Calculated properties

r²SCAN predicts that Cu2SnS2 in Pm has a mean Bader charge on copper atoms of 0.46 e, a mean Bader charge on tin atoms of 0.99 e and a mean Bader charge on sulfur atoms of -0.96 e.

r²SCAN gives La8Ir3PtAu4 in R-3m a mean Bader charge on lanthanum atoms of 1.50 e, a mean Bader charge on iridium atoms of -1.83 e, a mean Bader charge on platinum atoms of -1.65 e and a mean Bader charge on gold atoms of -1.21 e.

r²SCAN gives CuAu₃Ge in P2₁/m a mean Bader charge on copper atoms of 0.36 e, a mean Bader charge on gold atoms of -0.27 e and a mean Bader charge on germanium atoms of 0.45 e.

r²SCAN+rVV10 gives Li₂PbRuCl₈ in P-1 a mean Bader charge on lithium atoms of 0.90 e, a mean Bader charge on lead atoms of 1.36 e, a mean Bader charge on ruthenium atoms of 1.41 e and a mean Bader charge on chlorine atoms of -0.57 e.

r²SCAN gives RaCu₂O₂ in I4₁/amd a mean Bader charge on radium atoms of 1.55 e, a mean Bader charge on copper atoms of 0.50 e and a mean Bader charge on oxygen atoms of -1.28 e.

r²SCAN predicts that Sc₂Pt₅Au in Pbam has a mean Bader charge on scandium atoms of 1.72 e, a mean Bader charge on platinum atoms of -0.60 e and a mean Bader charge on gold atoms of -0.45 e.

r²SCAN+U predicts that Ac₃Cu₂MnO₉ in P-3m1 has a mean Bader charge on copper atoms of 1.31 e, a mean Bader charge on manganese atoms of 1.96 e, a mean Bader charge on actinium atoms of 2.29 e and a mean Bader charge on oxygen atoms of -1.27 e.

r²SCAN gives Sr₂MgAg₄Zn₃ in P-4m2 a mean Bader charge on strontium atoms of 1.40 e, a mean Bader charge on magnesium atoms of 1.38 e, a mean Bader charge on silver atoms of -0.92 e and a mean Bader charge on zinc atoms of -0.17 e.

r²SCAN gives SrLaAg2 in P4/mmm a mean Bader charge on strontium atoms of 1.29 e, a mean Bader charge on lanthanum atoms of 1.33 e and a mean Bader charge on silver atoms of -1.31 e.

r²SCAN gives Ca₁₆Mg₁₂Al in Cm a mean Bader charge on calcium atoms of 1.11 e, a mean Bader charge on magnesium atoms of -1.26 e and a mean Bader charge on aluminum atoms of -2.76 e.

r²SCAN gives La₃In₂Al₄ in C2/m a mean Bader charge on lanthanum atoms of 1.42 e, a mean Bader charge on indium atoms of -1.74 e and a mean Bader charge on aluminum atoms of -0.19 e.

r²SCAN predicts that TmWO₄Cl in P-1 has a mean Bader charge on thulium atoms of 2.28 e, a mean Bader charge on tungsten atoms of 3.01 e, a mean Bader charge on oxygen atoms of -1.14 e and a mean Bader charge on chlorine atoms of -0.75 e.

r²SCAN+rVV10 gives C4H10N8O8 in P21/c a mean Bader charge on carbon atoms of 0.38 e, a mean Bader charge on hydrogen atoms of 0.28 e, a mean Bader charge on oxygen atoms of -0.52 e and a mean Bader charge on nitrogen atoms of -0.02 e.

r²SCAN predicts that CrRh₄ in I4/m has a mean Bader charge on chromium atoms of 1.01 e and a mean Bader charge on rhodium atoms of -0.25 e.

r²SCAN predicts that Rh4AlSi3 in R3 has a mean Bader charge on rhodium atoms of -1.05 e, a mean Bader charge on aluminum atoms of 2.14 e and a mean Bader charge on silicon atoms of 0.69 e.

r²SCAN gives La₃PdAu₃ in Imm2 a mean Bader charge on lanthanum atoms of 1.55 e, a mean Bader charge on palladium atoms of -0.92 e and a mean Bader charge on gold atoms of -1.25 e.

r²SCAN gives Sc2MgC in P63/mmc a mean Bader charge on scandium atoms of 1.49 e, a mean Bader charge on magnesium atoms of -0.68 e and a mean Bader charge on carbon atoms of -2.31 e.

r²SCAN+rVV10 predicts that C₂H₇N₁₁ in P-1 has a mean Bader charge on carbon atoms of 1.69 e, a mean Bader charge on hydrogen atoms of 0.47 e and a mean Bader charge on nitrogen atoms of -0.61 e.

r²SCAN gives TaNb2B6 in P6/mmm a mean Bader charge on tantalum atoms of 1.55 e, a mean Bader charge on niobium atoms of 1.40 e and a mean Bader charge on boron atoms of -0.73 e.

r²SCAN gives SrPtP2 in P2/m a mean Bader charge on strontium atoms of 1.46 e, a mean Bader charge on platinum atoms of -0.56 e and a mean Bader charge on phosphorus atoms of -0.45 e.

r²SCAN predicts that Ti3VRh12 in P4/mmm has a mean Bader charge on titanium atoms of 1.56 e, a mean Bader charge on vanadium atoms of 1.30 e and a mean Bader charge on rhodium atoms of -0.50 e.

r²SCAN gives Hf2Sn in Pnma a mean Bader charge on hafnium atoms of 0.70 e and a mean Bader charge on tin atoms of -1.40 e.

r²SCAN+U gives Ca2V(HPO4)2(PO4)·H2O in C2/c a mean Bader charge on calcium atoms of 1.67 e, a mean Bader charge on vanadium atoms of 2.06 e, a mean Bader charge on hydrogen atoms of 0.65 e, a mean Bader charge on phosphorus atoms of 3.88 e and a mean Bader charge on oxygen atoms of -1.51 e.

r²SCAN predicts that PuPtH₆ in R-3m has a mean Bader charge on plutonium atoms of 1.69 e, a mean Bader charge on platinum atoms of -0.04 e and a mean Bader charge on hydrogen atoms of -0.28 e.